Simulation summary

* α-cristobalite SiO2(101) with 4.9 NH2 per nm², etch step (*O)3Si(NH2) + HCl(g) → (*O)3SiCl + NH3(g) (HCl replacing NH2), 1.63 nm² cell: HSE06-D3(BJ)//r²SCAN+rVV10 with a CCSD(T) cluster correction (remark: not checked against measurements; a proton is already shared or passed in the adsorbed state; the surface is metastable, as it has a lower form) energy of adsorption before reaction (negative = favourable) -0.59 eV